Computed values

## Nb2SnReSe8 (space group Cm, No. 8), +1.5% [010] uniaxial strain
rev-vdW-DF2 results
energy relative to the unstrained cell: 1.341 meV/atom
uniaxial stress, positive in tension: 1.457 GPa

## Li4OBr2 (space group I4/mmm, No. 139), under biaxial strain of +1% in the (110) plane
r2SCAN-L results
remark: doubtful: the differences between the cells may be largely numerical noise or rounding
energy relative to the unstrained cell: -0.172 meV/atom

## ordered Hf0.25Zr0.75O2 (space group I-42m, No. 121), +1.5% biaxial strain in (100), no Poisson relaxation
PET-OMat-S (machine-learned potential) results
energy relative to the unstrained cell: 6.194 meV/atom
mean in-plane stress, positive in tension: 5.494 GPa

## SnZrTi2O8 (space group P422, No. 89)
r2SCAN results
density: 5.715 g/cm³
mean distance to the nearest neighbour: 1.927 Å
lattice constant a: 5.076 Å
lattice constant c: 4.890 Å
mean distance from the Sn site to its 8 nearest neighbours: 2.190 Å

## La2CoCrO6 (space group R-3)
HSE06 results
magnetic moment: 0.30 μB/atom

## ordered Cd2Sn0.5Si0.5O4 (space group P2/m, No. 10), under an applied pressure of 6 GPa
PBEsol results
calculated smallest direct gap: 0.881 eV

## ordered InSb2O4Br0.5Cl0.5 (space group I4/mmm, No. 139)
AM05 results
formation energy: -1.40 eV/atom

## ZrSnSe2Te2 (space group P-3m1, No. 164)
HSE06 results
density of states within about 0.4 eV of the Fermi level: 0.112 states/eV per atom